* coherent, periodic (111) multilayer of perovskite-phase BaTiO₃ and CaTiO₃, alternating 3 and 1 cation planes, zero stress: DFT (PBEsol) (remark: not checked against measurements) ΔE vs. 0.75 BaTiO₃ (perovskite) + 0.25 CaTiO₃ (perovskite) 109.5 meV per formula unit